Calculated properties

Q: What does DFT (r2SCAN) give for Sc3CuO (Cmcm) (external pressure of 1.5 GPa)?
A: The mean atomic volume is 15.9 A^3/atom.

Q: What does DFT (PBEsol) give for Mn2Fe4PtNi5 (Pmm2)?
A: The density of states within about 0.4 eV of the Fermi energy is 1.073 states/eV per atom, the spin polarization near the Fermi level is 6.21 % and the highest spin moment of any atom is 2.641 Bohr magnetons.

Q: What does PET-OMat-S (machine-learned potential) give for Fe3Co4Sn (P4/mmm)?
A: The mean atomic volume is 12.5 A^3/atom.

Task: estimate the LAK result for TaAu5 (P4/mmm) (+0.75% axial strain in the [100] direction).
Answer: density of states within about 0.2 eV of the Fermi energy 0.402 states/eV per atom